Computed values

Crystal & Symmetry & Case & Functional & Remark & Electron affinity [eV] \\
\hline
In4GaSb5 & Imm2 & (100) surface, 6.8 Å film & PBEsol & - & 4.51 \\
InSbSeTe2 & R3m & sheet, 2 layers & HSE03 & doubtful & 4.11 \\